clean (0001) surface of cobalt, surface Co atom (bonded to 9 Co, and to Cl of the adsorbate; level with the adsorbate-free surface's top heavy atom; one of 3 alike) beside reacted MoO2Cl2 (split into ClMoO2 (on Co) and Cl (on Co)), surface coverage 1.19 nm⁻²; r2SCAN ΔSCF on r2SCAN+rVV10 geometries (remark: its lab check passed, but had no case like this; other products may be lower; about the mean of a spin-split line); Co 2p3/2 core-level shift with respect to the substrate line: -0.15 eV; Co 2p3/2 BE shift from the substrate line (initial-state part only): -0.13 eV; final-state relaxation term in BE(Co 2p3/2) − BE(substrate Co 2p3/2): -0.02 eV